First-principles data

## Ba2Zr2Fe2As4O (I4/mmm)
r²SCAN results
ΔEf: -1.30 eV per atom

## cubic double perovskite Rb2NaBiF6
r²SCAN results
ΔEf: -2.83 eV per atom